Crystal & System & Theory & Nearest-neighbor Si–P distance (4 P atoms) [Å] & Spring constant along the Si–P axis for each of the 4 nearest P atoms [eV/Å²] & Nearest-neighbor Si–In distance (6 In atoms) [Å] & Spring constant along the Si–In axis for each of the 6 nearest In atoms [eV/Å²] \\
\hline
indium(III) phosphide & silicon interstitial defect, charge state +2 & DFT-r2SCAN & 2.44 & 1.9 & 3.17 & 2.1 \\